silicon dangling bond bonded to three N with P substituted for the silicon atom, near the interface of Si3N4 on the polar faces of GaN, amorphous Si3N4 on GaN(000-1) (N face), interface no. 2, 5.1 Å from the interface into the Si3N4; HSE (remark: one site in one model; the defect moves or rebonds away from this site; this method missed its lab check); trap energy ET − EV for the +2/0 transition, with respect to the GaN valence band: 1.05 eV
V_O–H complex near the Al2O3/GaN(0001) interface, amorphous Al2O3 on GaN(0001) (Ga face), interface no. 1, 4.8 Å from the interface into the Al2O3; r²SCAN (remark: one site in one model; one charge is only metastable; the glass itself may hold the carrier; includes a wider rearrangement of the stack; the same calculation in HSE06 missed its lab check); trap energy ET − EV for the +1/-1 transition, with respect to the GaN valence band: 2.95 eV; trap energy ET − EV for the 0/-1 transition, with respect to the GaN valence band: 2.59 eV
an O vacancy with added 2 H near the interface of Al2SiO5 on GaN(0001), 0.8 Å into the amorphous Al2SiO5 from interface 1, the Ga face, (0001), of GaN against Al2SiO5; TASK (remark: one site in one model; one charge is only metastable; the passivant doesn't stay bonded at the defect; its depth differs with its charge; the same calculation in HSE06 missed its lab check); trap energy ET − EV for the +3/+2 transition, with respect to the GaN valence band: -0.84 eV